Computed values

Compound; Space group; Case; Functional; Remark; Defect formation energy [eV]
rubidium potassium gold antimonide (RbKAuSb); Ama2; neutral antisite potassium on the gold sublattice, 32-atom supercell, referenced to the pure elements; LDA; doubtful: it includes the strain energy of another functional's geometry; 0.6